Calculated properties

[hybrid DFT (HSE06)] β-Ga2O3 (No. 12), Mg substitutional on Ga, charge +1, spin 1, on the Ga site with 6 O at a mean 2.00 Å, about C1 symmetry, nucleus: Ga with 4 O at 1.81 to 1.92 Å, 1.92 Å from the atom with the most spin (remark: the isotropic part lacks core polarization): isotropic ⁶⁹Ga hyperfine coupling a = -39.2 MHz, axial ⁶⁹Ga hyperfine coupling b (A∥ = a + 2b) = 1.05 MHz
[r²SCAN on HSE06 geometries] wurtzite GaN, Ga-on-N antisite, charge +2, spin 1, about C3v symmetry, nucleus: Ga with 4 Ga at 2.37 to 2.59 Å, part of the defect and with the most spin (remark: the isotropic part lacks core polarization; in a test radical the isotropic part was over 25% off the all-electron value): isotropic ⁶⁹Ga hyperfine coupling a = -199 MHz, axial ⁶⁹Ga hyperfine coupling b (A∥ = a + 2b) = -76.3 MHz
[hybrid DFT (HSE06)] monoclinic InGaZnO4 (No. 10), Ir substitutional on Ga, Ga and Zn ordered in rows, charge +1, spin 1/2, about Cs symmetry, nucleus: Ga with 5 O at 1.85 to 2.20 Å, 3.43 Å from the atom with the most spin, mean of 2 alike (remark: the isotropic part lacks core polarization): isotropic ⁶⁹Ga hyperfine coupling a = 93.5 MHz, axial ⁶⁹Ga hyperfine coupling b (A∥ = a + 2b) = 6.12 MHz
[hybrid DFT (HSE06)] zinc-blende GaP (F-43m), vacancy of Ga, charge -1, spin 1, about C3v symmetry, nucleus: Ga with 4 P at 2.36 to 2.39 Å, 2.36 Å from the atom with the most spin, mean of 6 alike (remark: the isotropic part lacks core polarization): isotropic ⁶⁹Ga hyperfine coupling a = -10.8 MHz, axial ⁶⁹Ga hyperfine coupling b (A∥ = a + 2b) = 2.92 MHz